Simulation summary

Formula, Method, Remark, log10(k_des/s⁻¹) at 200 °C, log10(k_des/s⁻¹) at 300 °C, log10(k_des/s⁻¹) at 400 °C
AlFI2 adsorbed on Al-terminated NiAl(100), detailed balance with unit sticking on optB88-vdW//rev-vdW-DF2, the same calculation in rev-vdW-DF2 missed its lab check on binding energies, -14.6, -9.1, -5.3
AlCpCl2 adsorbed on Al-terminated Ni2Al3(10-11), detailed balance with unit sticking on RPBE//rev-vdW-DF2, the same calculation in rev-vdW-DF2 missed its lab check on binding energies, 1.8, 4.3, 6.1
CH3Cl adsorbed on Al/Cu-terminated η2-CuAl(001) (axes b < c < a), detailed balance with unit sticking on r2SCAN+rVV10//rev-vdW-DF2, the same calculation in rev-vdW-DF2 missed its lab check on binding energies, 10.2, 10.9, 11.4